Calculations on SrAl3CmO7 (space group No. 35) with DFT (r2SCAN) yield an electron mass (along b) of 0.45 m_e, an electron mass (along c) of 0.48 m_e and an electron mass (along a) of 0.50 m_e.

Calculations on distrontium rhodate (space group No. 142) with DFT (r2SCAN) yield a mean Bader charge (Sr) of 1.60 e, a mean Bader charge (Rh) of 1.59 e and a mean Bader charge (O) of -1.20 e.

With DFT (r2SCAN), we obtain for Sr6Ir(CN2)2N3 (space group P21212) a hole mass (along a) of 5.3 m_e and a hole mass (along c) of 43 m_e.

Calculations on PaAuBr6 (space group No. 2) with r2SCAN+rVV10 yield a hole mass (at 4° from a) of 0.84 m_e, a hole mass (at 14° from the normal to the ab plane) of 8.4 m_e and a hole mass (at 27° from [11−1]) of 24 m_e.

Calculations on CdS2O3·2H2O (space group P21/c) with r2SCAN+rVV10 yield an electrons per atom (filled shells, O 2p) of 4.9 and a band centre from the valence band top (filled shells, O 2p) of -3.83 eV.

With DFT (r2SCAN), we obtain for GaRu3Ta2 (space group No. 65) a field gradient Vzz (Ta) of -6.07 ×10²¹ V/m², a field gradient's asymmetry (Ta) of 0.37, a quadrupole coupling size (Ta) of 466 MHz, a highest NQR line (Ta) of 98.4 MHz, a field gradient Vzz (Ga) of 3.03 ×10²¹ V/m² and a field gradient's asymmetry (Ga) of 0.31.

With r2SCAN+rVV10 shifted to the HSE06 gap, we obtain for ZrK2I6 (space group No. 148) a computed onset above band gap of 0.07 eV, an onset of direct absorption at 10 per μm of 2.90 eV, a direct absorption at 589 nm of 0.00 per μm and an efficiency of an ideal solar cell 0.5 μm thick by direct absorption of 7.6 %.

With DFT (r2SCAN), we obtain for Rh2ErSi2 (space group No. 139) a nearest neighbours (Rh–Si) of 2.38 Å and a nearest neighbours (Er–Si) of 3.09 Å.

Calculations on Tl3Ce2USe6 (space group C2/m) with r2SCAN+rVV10 yield a nearest neighbours (U–Se) of 2.94 Å, a nearest neighbours (Ce–Se) of 2.98 Å and a nearest neighbours (Tl–Se) of 3.31 Å.

Calculations on ZnVO3 (space group P-1) with r2SCAN+U yield an electrons per atom (filled shells, Zn 3d) of 9.9, a band centre from the valence band top (filled shells, Zn 3d) of -6.07 eV, an electrons per atom (filled shells, V 3d) of 3.0, a band centre from the valence band top (filled shells, V 3d) of -3.69 eV, an electrons per atom (filled shells, O 2p) of 5.0 and a band centre from the valence band top (filled shells, O 2p) of -4.18 eV.

Calculations on SrTlF5 (space group No. 15) with DFT (r2SCAN) yield an electron mass (at 21° from [101]) of 0.54 m_e, an electron mass (at 7° from [10−1]) of 0.62 m_e and an electron mass (along b) of 0.72 m_e.

Calculations on Pa4CrO10 (space group No. 2) with DFT (r2SCAN) yield a plasma frequency of 0.91 eV, a rms Fermi velocity of 1.17 ×10⁵ m/s, a resistivity times mean free path of 73.5 ×10⁻¹⁶ Ω m², a lowest plasma frequency of 0.76 eV, a highest plasma frequency of 1.02 eV and a resistivity times mean free path along best axis of 62.4 ×10⁻¹⁶ Ω m².